First-principles data

DFT (PBE) predicts that SnSiO<sub>4</sub> (P2<sub>1</sub>, #4) has a heat of formation of -2.05 eV atom⁻¹. LAK predicts that Ta<sub>3</sub>Nb<sub>3</sub>Sn<sub>2</sub> (Pmm2, #25) (remark: doubtful: it includes the strain energy of another functional's geometry) has a heat of formation of -0.08 eV atom⁻¹. PET-OMat-S (machine-learned potential) gives Ni3Cu3Sn2 (Pm) a heat of formation of -0.09 eV atom⁻¹. SevenNet-l3i5 (machine-learned potential) predicts that Sc2AlGa3N6 (C2/m) has a heat of formation of -0.86 eV atom⁻¹. DFT (PBE) gives C14 HfAl2 (P63/mmc) a heat of formation of -0.45 eV atom⁻¹. MACE-MPA-0+D3(BJ) (machine-learned potential) predicts that Hf<sub>2</sub>SSe<sub>3</sub> (Pm, #6) has a heat of formation of -1.46 eV atom⁻¹. PET-OMAD-S (machine-learned potential) predicts that a nanosheet of ZrSnSe<sub>4</sub> (P2/m, #10) (1L) (remark: doubtful: it includes the strain energy of another functional's geometry) has a heat of formation of -0.78 eV atom⁻¹. PET-OMAD-S (machine-learned potential) predicts that Pb3CdSeSTe2 (P1, No. 1) has a heat of formation of -0.42 eV atom⁻¹.